Simulation summary

| Crystal | Case | Theory | Shortest O-Ir distance from the solute [Å] | Bader charge of the O solute [e] | Voronoi volume of the O solute [Å³] |
|---|---|---|---|---|---|
| O-doped Σ3 (111)[1-10] symmetric tilt grain boundary of fcc Ir | most stable site, one solute atom per 0.77 nm² | r2SCAN | 1.98 | -0.85 | 13.5 |